Simulation summary

(001)-oriented ZnPd6Ta surface (space group P4/mmm)
functional: the study of adsorption in BEEF-vdW (on RPBE's structures)
σ_BEEF-vdW(ΔE_ads(C)): 0.53 eV
standard deviation σ_BEEF of the binding energy of adsorbed CH3: 0.20 eV
standard deviation of E_ads(C) − E_ads(CH3) over the BEEF-vdW ensemble: 0.51 eV

TiRhZn (space group P-3m1), (0001) surface
functional: the study of adsorption in BEEF-vdW (on RPBE's structures)
σ_BEEF-vdW(ΔE_ads(C)): 0.21 eV
standard deviation σ_BEEF of the binding energy of adsorbed CH3: 0.35 eV
standard deviation of E_ads(C) − E_ads(CH3) over the BEEF-vdW ensemble: 0.43 eV